r²SCAN predicts that interstitial Ar in alpha-Al2O3 in R-3c (remark: the guest may have taken a host atom's site; may be far off, from a poor partition) has a Q_Bader(Ar), q = +2 of -0.11 e.
r²SCAN gives interstitial Ar in Si2ON2 in Cmc21 (remark: this charge state isn't settled) a Q_Bader(Ar), q = -2 of -0.06 e.